Simulation summary

γ-Nb4N3 (I4/mmm) by r²SCAN → r2SCAN resistivity of a square wire of width 8 nm at 300 K, including any spin-orbit correction 45.6 μΩ-cm, r2SCAN Drude scattering time τ of electrons at 300 K, including any SOC correction 4.5 fs, phonon-limited resistivity at 77 K from the Ziman formula (r2SCAN, including any spin-orbit correction) 5.20 μΩ-cm, Drude plasma energy at the r2SCAN level, with any correction for the spin-orbit interaction 5.51 eV, r2SCAN phonon-limited temperature coefficient of resistivity α at 300 K with any correction for spin-orbit coupling 0.383 % per K, ratio of the largest to the smallest principal resistivity 1.29
Nb2Zn3Al (P63/mmc, hexagonal), spin-orbit: if heavy by r²SCAN → r2SCAN resistivity of a square wire of width 8 nm at 300 K, including any spin-orbit correction 24.5 μΩ-cm
Ca2N (R-3m) by r²SCAN → r2SCAN resistivity of a square wire of width 8 nm at 300 K, including any spin-orbit correction 26.1 μΩ-cm, r2SCAN Drude scattering time τ of electrons at 300 K, including any SOC correction 63.0 fs, phonon-limited resistivity at 77 K from the Ziman formula (r2SCAN, including any spin-orbit correction) 0.86 μΩ-cm, Drude plasma energy at the r2SCAN level, with any correction for the spin-orbit interaction 2.82 eV, r2SCAN phonon-limited temperature coefficient of resistivity α at 300 K with any correction for spin-orbit coupling 0.411 % per K, ratio of the largest to the smallest principal resistivity 21.07
Y4Zn3Al (Pmmm) by r²SCAN → r2SCAN resistivity of a square wire of width 8 nm at 300 K, including any spin-orbit correction 52.1 μΩ-cm, r2SCAN Drude scattering time τ of electrons at 300 K, including any SOC correction 8.8 fs, phonon contribution to the electrical resistivity at 77 K (Ziman formula) 7.01 μΩ-cm, Drude plasma energy at the r2SCAN level, with any correction for the spin-orbit interaction 3.73 eV, r2SCAN phonon-limited temperature coefficient of resistivity α at 300 K with any correction for spin-orbit coupling 0.354 % per K, resistivity along the most resistive direction divided by that along the least resistive (r²SCAN, any spin-orbit correction included) 1.18
MgZr3Pd12 (P4/mmm, tetragonal) by r²SCAN → r2SCAN resistivity of a square wire of width 8 nm at 300 K, including any spin-orbit correction 18.3 μΩ-cm, Drude relaxation time at 300 K 35.3 fs, phonon-limited resistivity at 77 K from the Ziman formula (r2SCAN, including any spin-orbit correction) 1.71 μΩ-cm, intraband plasma energy at the r2SCAN level 3.50 eV, r2SCAN phonon-limited temperature coefficient of resistivity α at 300 K with any correction for spin-orbit coupling 0.362 % per K, resistivity along the most resistive direction divided by that along the least resistive (r²SCAN, any spin-orbit correction included) 1.92
YScS2 (R-3m, rhombohedral) by r²SCAN → r2SCAN resistivity of a square wire of width 8 nm at 300 K, including any spin-orbit correction 42.6 μΩ-cm, r2SCAN Drude scattering time τ of electrons at 300 K, including any SOC correction 4.0 fs, phonon-limited resistivity at 77 K from the Ziman formula (r2SCAN, including any spin-orbit correction) 5.26 μΩ-cm, Drude plasma energy at the r2SCAN level, with any correction for the spin-orbit interaction 6.28 eV, relative temperature coefficient of the electron-phonon resistivity, d(ln ρ)/dT, at 300 K 0.358 % per K, resistivity along the most resistive direction divided by that along the least resistive (r²SCAN, any spin-orbit correction included) 1.06
YPd7As2 (I4/mmm, tetragonal) by r²SCAN → r2SCAN resistivity of a square wire of width 8 nm at 300 K, including any spin-orbit correction 41.8 μΩ-cm, r2SCAN Drude scattering time τ of electrons at 300 K, including any SOC correction 11.8 fs, phonon-limited resistivity at 77 K from the Ziman formula (r2SCAN, including any spin-orbit correction) 5.04 μΩ-cm, Drude plasma energy at the r2SCAN level, with any correction for the spin-orbit interaction 3.94 eV, r2SCAN phonon-limited temperature coefficient of resistivity α at 300 K with any correction for spin-orbit coupling 0.351 % per K, resistivity along the most resistive direction divided by that along the least resistive (r²SCAN, any spin-orbit correction included) 1.24
Sc4ZnGa3 (R-3m) by r²SCAN → r2SCAN resistivity of a square wire of width 8 nm at 300 K, including any spin-orbit correction 42.3 μΩ-cm, Drude relaxation time at 300 K 19.7 fs, phonon-limited resistivity at 77 K from the Ziman formula (r2SCAN, including any spin-orbit correction) 3.10 μΩ-cm, intraband plasma energy at the r2SCAN level 3.47 eV, r2SCAN phonon-limited temperature coefficient of resistivity α at 300 K with any correction for spin-orbit coupling 0.368 % per K, resistivity along the most resistive direction divided by that along the least resistive (r²SCAN, any spin-orbit correction included) 1.18
CaCu5-type LaCu5 by r²SCAN → r2SCAN resistivity of a square wire of width 8 nm at 300 K, including any spin-orbit correction 19.3 μΩ-cm, Drude relaxation time at 300 K 8.01 fs, phonon-limited resistivity at 77 K from the Ziman formula (r2SCAN, including any spin-orbit correction) 4.52 μΩ-cm, intraband plasma energy at the r2SCAN level 5.14 eV, r2SCAN phonon-limited temperature coefficient of resistivity α at 300 K with any correction for spin-orbit coupling 0.348 % per K, resistivity along the most resistive direction divided by that along the least resistive (r²SCAN, any spin-orbit correction included) 2.28
Sc3Ni2Si3 (Cmcm, orthorhombic) by r²SCAN → r2SCAN resistivity of a square wire of width 8 nm at 300 K, including any spin-orbit correction 55.2 μΩ-cm, r2SCAN Drude scattering time τ of electrons at 300 K, including any SOC correction 17.1 fs, phonon-limited resistivity at 77 K from the Ziman formula (r2SCAN, including any spin-orbit correction) 4.98 μΩ-cm, Drude plasma energy at the r2SCAN level, with any correction for the spin-orbit interaction 2.62 eV, r2SCAN phonon-limited temperature coefficient of resistivity α at 300 K with any correction for spin-orbit coupling 0.382 % per K, resistivity along the most resistive direction divided by that along the least resistive (r²SCAN, any spin-orbit correction included) 1.95
ScNbC2 (R-3m, rhombohedral) by r²SCAN → r2SCAN resistivity of a square wire of width 8 nm at 300 K, including any spin-orbit correction 59.2 μΩ-cm, r2SCAN Drude scattering time τ of electrons at 300 K, including any SOC correction 16.3 fs, phonon contribution to the electrical resistivity at 77 K (Ziman formula) 2.28 μΩ-cm, Drude plasma energy at the r2SCAN level, with any correction for the spin-orbit interaction 3.44 eV, r2SCAN phonon-limited temperature coefficient of resistivity α at 300 K with any correction for spin-orbit coupling 0.460 % per K, resistivity along the most resistive direction divided by that along the least resistive (r²SCAN, any spin-orbit correction included) 1.01
KCa3Pd8 (R3m, rhombohedral) by r²SCAN → r2SCAN resistivity of a square wire of width 8 nm at 300 K, including any spin-orbit correction 45.7 μΩ-cm, Drude relaxation time at 300 K 22.68 fs, phonon-limited resistivity at 77 K from the Ziman formula (r2SCAN, including any spin-orbit correction) 4.59 μΩ-cm, intraband plasma energy at the r2SCAN level 3.12 eV, r2SCAN phonon-limited temperature coefficient of resistivity α at 300 K with any correction for spin-orbit coupling 0.344 % per K, resistivity along the most resistive direction divided by that along the least resistive (r²SCAN, any spin-orbit correction included) 1.16
YRhGa (Pnma, orthorhombic) by r²SCAN → r2SCAN resistivity of a square wire of width 8 nm at 300 K, including any spin-orbit correction 35.7 μΩ-cm, Drude relaxation time at 300 K 7.46 fs, phonon-limited resistivity at 77 K from the Ziman formula (r2SCAN, including any spin-orbit correction) 9.18 μΩ-cm, intraband plasma energy at the r2SCAN level 3.70 eV, r2SCAN phonon-limited temperature coefficient of resistivity α at 300 K with any correction for spin-orbit coupling 0.349 % per K, resistivity along the most resistive direction divided by that along the least resistive (r²SCAN, any spin-orbit correction included) 6.09
Zr2Ge (I4/mcm, tetragonal) by r²SCAN → r2SCAN resistivity of a square wire of width 8 nm at 300 K, including any spin-orbit correction 17.9 μΩ-cm, r2SCAN Drude scattering time τ of electrons at 300 K, including any SOC correction 16.5 fs, phonon-limited resistivity at 77 K from the Ziman formula (r2SCAN, including any spin-orbit correction) 2.90 μΩ-cm, Drude plasma energy at the r2SCAN level, with any correction for the spin-orbit interaction 3.73 eV, r2SCAN phonon-limited temperature coefficient of resistivity α at 300 K with any correction for spin-orbit coupling 0.368 % per K, resistivity along the most resistive direction divided by that along the least resistive (r²SCAN, any spin-orbit correction included) 2.77
Sc4Ru3Ga (R-3m) by r²SCAN → r2SCAN resistivity of a square wire of width 8 nm at 300 K, including any spin-orbit correction 38.2 μΩ-cm, r2SCAN Drude scattering time τ of electrons at 300 K, including any SOC correction 16.2 fs, phonon-limited resistivity at 77 K from the Ziman formula (r2SCAN, including any spin-orbit correction) 2.88 μΩ-cm, intraband plasma energy at the r2SCAN level 3.94 eV, r2SCAN phonon-limited temperature coefficient of resistivity α at 300 K with any correction for spin-orbit coupling 0.368 % per K, resistivity along the most resistive direction divided by that along the least resistive (r²SCAN, any spin-orbit correction included) 1.06
YMg3Rh (P21/m, monoclinic) by r²SCAN → r2SCAN resistivity of a square wire of width 8 nm at 300 K, including any spin-orbit correction 37.4 μΩ-cm, r2SCAN Drude scattering time τ of electrons at 300 K, including any SOC correction 16.7 fs, phonon-limited resistivity at 77 K from the Ziman formula (r2SCAN, including any spin-orbit correction) 3.38 μΩ-cm, Drude plasma energy at the r2SCAN level, with any correction for the spin-orbit interaction 3.80 eV, relative temperature coefficient of the electron-phonon resistivity, d(ln ρ)/dT, at 300 K 0.361 % per K, resistivity along the most resistive direction divided by that along the least resistive (r²SCAN, any spin-orbit correction included) 1.52
LaYPd4 (F-43m, cubic), spin-orbit: if heavy by r²SCAN → r2SCAN resistivity of a square wire of width 8 nm at 300 K, including any spin-orbit correction 89.6 μΩ-cm
La4As3S (Cmmm, orthorhombic) by r²SCAN → r2SCAN resistivity of a square wire of width 8 nm at 300 K, including any spin-orbit correction 50.4 μΩ-cm, r2SCAN Drude scattering time τ of electrons at 300 K, including any SOC correction 18.4 fs, phonon-limited resistivity at 77 K from the Ziman formula (r2SCAN, including any spin-orbit correction) 3.81 μΩ-cm, Drude plasma energy at the r2SCAN level, with any correction for the spin-orbit interaction 3.29 eV, r2SCAN phonon-limited temperature coefficient of resistivity α at 300 K with any correction for spin-orbit coupling 0.360 % per K, ratio of the largest to the smallest principal resistivity 1.02
Ti3GeO (Cmcm, orthorhombic), spin-orbit: if heavy by r²SCAN → r2SCAN resistivity of a square wire of width 8 nm at 300 K, including any spin-orbit correction 53.3 μΩ-cm
Cd3InO4 (I-42m, tetragonal) by r²SCAN → r2SCAN resistivity of a square wire of width 8 nm at 300 K, including any spin-orbit correction 58.1 μΩ-cm, r2SCAN Drude scattering time τ of electrons at 300 K, including any SOC correction 22.1 fs, phonon-limited resistivity at 77 K from the Ziman formula (r2SCAN, including any spin-orbit correction) 2.25 μΩ-cm, Drude plasma energy at the r2SCAN level, with any correction for the spin-orbit interaction 3.55 eV, r2SCAN phonon-limited temperature coefficient of resistivity α at 300 K with any correction for spin-orbit coupling 0.416 % per K, resistivity along the most resistive direction divided by that along the least resistive (r²SCAN, any spin-orbit correction included) 1.05
Ti2AlGe3 (Pmmn), spin-orbit: if heavy by r²SCAN → r2SCAN resistivity of a square wire of width 8 nm at 300 K, including any spin-orbit correction 29.6 μΩ-cm
Ti2Ni3Cu3 (R32) by r²SCAN → r2SCAN resistivity of a square wire of width 8 nm at 300 K, including any spin-orbit correction 45.6 μΩ-cm, r2SCAN Drude scattering time τ of electrons at 300 K, including any SOC correction 17.2 fs, phonon-limited resistivity at 77 K from the Ziman formula (r2SCAN, including any spin-orbit correction) 4.62 μΩ-cm, Drude plasma energy at the r2SCAN level, with any correction for the spin-orbit interaction 3.01 eV, relative temperature coefficient of the electron-phonon resistivity, d(ln ρ)/dT, at 300 K 0.369 % per K, resistivity along the most resistive direction divided by that along the least resistive (r²SCAN, any spin-orbit correction included) 1.64
Zr3Tc2In (P4/mmm, tetragonal) by r²SCAN → r2SCAN resistivity of a square wire of width 8 nm at 300 K, including any spin-orbit correction 33.3 μΩ-cm, r2SCAN Drude scattering time τ of electrons at 300 K, including any SOC correction 12.5 fs, phonon-limited resistivity at 77 K from the Ziman formula (r2SCAN, including any spin-orbit correction) 3.26 μΩ-cm, Drude plasma energy at the r2SCAN level, with any correction for the spin-orbit interaction 4.17 eV, r2SCAN phonon-limited temperature coefficient of resistivity α at 300 K with any correction for spin-orbit coupling 0.365 % per K, ratio of the largest to the smallest principal resistivity 2.80
ScNiB2 (Pnma) by r²SCAN → r2SCAN resistivity of a square wire of width 8 nm at 300 K, including any spin-orbit correction 27.6 μΩ-cm, r2SCAN Drude scattering time τ of electrons at 300 K, including any SOC correction 18.5 fs, phonon-limited resistivity at 77 K from the Ziman formula (r2SCAN, including any spin-orbit correction) 1.12 μΩ-cm, Drude plasma energy at the r2SCAN level, with any correction for the spin-orbit interaction 3.45 eV, r2SCAN phonon-limited temperature coefficient of resistivity α at 300 K with any correction for spin-orbit coupling 0.487 % per K, resistivity along the most resistive direction divided by that along the least resistive (r²SCAN, any spin-orbit correction included) 1.70
ZrSiTe (P4/nmm) by the Boltzmann equation for a metal (on r2SCAN's electron-phonon coupling, with PBEsol's spin-orbit correction) → r2SCAN resistivity of a square wire of width 8 nm at 300 K, including any spin-orbit correction 42.4 μΩ-cm, r2SCAN Drude scattering time τ of electrons at 300 K, including any SOC correction 23.2 fs, ratio of the largest to the smallest principal resistivity 13.29, phonon-limited resistivity along the most conductive direction at 300 K 16.89 μΩ-cm
ScZrN2 (P4/mmm, tetragonal) by r²SCAN → r2SCAN resistivity of a square wire of width 8 nm at 300 K, including any spin-orbit correction 19.8 μΩ-cm, r2SCAN Drude scattering time τ of electrons at 300 K, including any SOC correction 10.3 fs, phonon-limited resistivity at 77 K from the Ziman formula (r2SCAN, including any spin-orbit correction) 0.56 μΩ-cm, Drude plasma energy at the r2SCAN level, with any correction for the spin-orbit interaction 6.65 eV, relative temperature coefficient of the electron-phonon resistivity, d(ln ρ)/dT, at 300 K 0.482 % per K, resistivity along the most resistive direction divided by that along the least resistive (r²SCAN, any spin-orbit correction included) 1.09
La4P3S (Cmmm, orthorhombic) by r²SCAN → r2SCAN resistivity of a square wire of width 8 nm at 300 K, including any spin-orbit correction 48.5 μΩ-cm, r2SCAN Drude scattering time τ of electrons at 300 K, including any SOC correction 19.0 fs, phonon-limited resistivity at 77 K from the Ziman formula (r2SCAN, including any spin-orbit correction) 2.92 μΩ-cm, Drude plasma energy at the r2SCAN level, with any correction for the spin-orbit interaction 3.38 eV, r2SCAN phonon-limited temperature coefficient of resistivity α at 300 K with any correction for spin-orbit coupling 0.375 % per K, ratio of the largest to the smallest principal resistivity 1.03
Ti6N5 (C2/m, monoclinic) by r²SCAN → r2SCAN resistivity of a square wire of width 8 nm at 300 K, including any spin-orbit correction 52.4 μΩ-cm, r2SCAN Drude scattering time τ of electrons at 300 K, including any SOC correction 11.1 fs, phonon-limited resistivity at 77 K from the Ziman formula (r2SCAN, including any spin-orbit correction) 1.90 μΩ-cm, Drude plasma energy at the r2SCAN level, with any correction for the spin-orbit interaction 3.41 eV, relative temperature coefficient of the electron-phonon resistivity, d(ln ρ)/dT, at 300 K 0.481 % per K, resistivity along the most resistive direction divided by that along the least resistive (r²SCAN, any spin-orbit correction included) 1.19
Ba3Pd4As4 (Pmmm, orthorhombic) by r²SCAN → r2SCAN resistivity of a square wire of width 8 nm at 300 K, including any spin-orbit correction 51.7 μΩ-cm, r2SCAN Drude scattering time τ of electrons at 300 K, including any SOC correction 10.7 fs, phonon-limited resistivity at 77 K from the Ziman formula (r2SCAN, including any spin-orbit correction) 8.78 μΩ-cm, Drude plasma energy at the r2SCAN level, with any correction for the spin-orbit interaction 3.12 eV, r2SCAN phonon-limited temperature coefficient of resistivity α at 300 K with any correction for spin-orbit coupling 0.351 % per K, resistivity along the most resistive direction divided by that along the least resistive (r²SCAN, any spin-orbit correction included) 1.96
Pd5Cd2In (I4/mmm, tetragonal) by r²SCAN → r2SCAN resistivity of a square wire of width 8 nm at 300 K, including any spin-orbit correction 19.1 μΩ-cm, Drude relaxation time at 300 K 26.6 fs, phonon-limited resistivity at 77 K from the Ziman formula (r2SCAN, including any spin-orbit correction) 1.22 μΩ-cm, intraband plasma energy at the r2SCAN level 5.40 eV, r2SCAN phonon-limited temperature coefficient of resistivity α at 300 K with any correction for spin-orbit coupling 0.348 % per K, resistivity along the most resistive direction divided by that along the least resistive (r²SCAN, any spin-orbit correction included) 1.39
NbGe2 (P6222, hexagonal) by r²SCAN → r2SCAN resistivity of a square wire of width 8 nm at 300 K, including any spin-orbit correction 58.2 μΩ-cm, Drude relaxation time at 300 K 7.18 fs, phonon-limited resistivity at 77 K from the Ziman formula (r2SCAN, including any spin-orbit correction) 7.36 μΩ-cm, intraband plasma energy at the r2SCAN level 3.45 eV, r2SCAN phonon-limited temperature coefficient of resistivity α at 300 K with any correction for spin-orbit coupling 0.372 % per K, resistivity along the most resistive direction divided by that along the least resistive (r²SCAN, any spin-orbit correction included) 1.37
V5Al2C3 (R-3m, rhombohedral) by r²SCAN → r2SCAN resistivity of a square wire of width 8 nm at 300 K, including any spin-orbit correction 26.1 μΩ-cm, r2SCAN Drude scattering time τ of electrons at 300 K, including any SOC correction 17.4 fs, phonon-limited resistivity at 77 K from the Ziman formula (r2SCAN, including any spin-orbit correction) 1.27 μΩ-cm, Drude plasma energy at the r2SCAN level, with any correction for the spin-orbit interaction 3.46 eV, r2SCAN phonon-limited temperature coefficient of resistivity α at 300 K with any correction for spin-orbit coupling 0.480 % per K, ratio of the largest to the smallest principal resistivity 7.83